DFT results

| crystal | space group | case | theory | result |
|---|---|---|---|---|
| Re3S4Se2 | #156 | - | r2SCAN+D3(BJ) | volume 19.6 Å3/atom |
| C20H28Se4 | #2 | in the unit cell of C20H28S4 | HSE06+D3 | computed electronic band gap 1.83 eV |